Calculated properties

r2SCAN+rVV10 gives Si0.81La0.1B0.09O0.316N1.059 glass (remark: a learned potential made the glass) a phonon heat capacity Cv(500 K) in the harmonic approximation of 0.803 J/(g K) and a phonon heat capacity Cv(600 K) in the harmonic approximation of 0.860 J/(g K).
r2SCAN+rVV10 gives amorphous Ta42Te58 oxide (remark: a learned potential made the glass) an optical dielectric constant of 4.35 and a static permittivity εs of 21.6.
r2SCAN+rVV10 predicts that Si21Ge15Te56Se8 glass (remark: a learned potential made the glass) has an average Born effective charge of Ge of 1.86 e, an average Born effective charge of Se of -1.62 e, an average Born effective charge of Si of 1.95 e and an average Born effective charge of Te of -1.01 e.
r2SCAN+rVV10 predicts that 83SiO2-11.1Na2O-5.8Al2O3 glass (mol%) (remark: a learned potential made the glass; the cells have voids) has a phonon heat capacity Cv(100 K) in the harmonic approximation of 0.299 J/(g K), a phonon heat capacity Cv(150 K) in the harmonic approximation of 0.453 J/(g K), a phonon heat capacity Cv(200 K) in the harmonic approximation of 0.579 J/(g K), a phonon heat capacity Cv(250 K) in the harmonic approximation of 0.684 J/(g K), a phonon heat capacity Cv(300 K) in the harmonic approximation of 0.771 J/(g K) and a phonon heat capacity Cv(400 K) in the harmonic approximation of 0.903 J/(g K).